Computed values

Within r²SCAN, FeRuRhSn (F-43m) is found to have a net magnetization of 1.17 μB per atom.

Mn4GeS8 (F222) was studied in r²SCAN, where its net magnetization equals 0.00 μB per atom.

Within r²SCAN, Mo3Se2S2 (P1) is found to have a net magnetization of 0.00 μB per atom.

In2NpCl6 (P42/mnm) was studied in r²SCAN+rVV10, where its net magnetization equals 0.00 μB per atom.

Within r²SCAN, Cs4AgCd3F12 (I4/mmm) is found to have a net magnetization of 0.00 μB per atom.

Within r²SCAN, CrNi4Zn3 (P4/mmm) is found to have a net magnetization of 0.00 μB per atom.

Gd2SeCl4 (C2/c) was studied in r²SCAN, where its net magnetization equals 0.00 μB per atom.

Within r²SCAN, FePd9Sb2 (P4/mmm) is found to have a net magnetization of 0.37 μB per atom.

Within r²SCAN, NiPt6Cu (P4/mmm) is found to have a net magnetization of 0.00 μB per atom.

Within r²SCAN, K3Ru2O6 (R3) is found to have a net magnetization of 0.00 μB per atom.

Within r²SCAN+rVV10, NaCrPo2 (P-3m1) is found to have a net magnetization of 0.75 μB per atom.

Within r²SCAN, K4Cu4OCl10 (C2/c) is found to have a net magnetization of 0.00 μB per atom.